- ordered GeSe0.75S0.25, two-dimensional crystal: hybrid DFT (HSE06) (remark: doubtful: it includes the strain energy of another functional's geometry) energy of mixing from GeSe and GeS as such sheets 0.057 meV/atom